## P_Si–H complex near the interface between SiO2 and the polar faces of 4H-SiC, d = 5.8 Å into 4H-SiC, interface 1: SiO2/Si-face 4H-SiC(0001)
HISS results
remark: one site in one model; a metastable level in HSE06; the passivant doesn't stay bonded at the defect; the same calculation in HSE06 missed its lab check
(+2/+1) charge transition level above the VBM of 4H-SiC: 2.38 eV
(+1/0) charge transition level above the VBM of 4H-SiC: 1.06 eV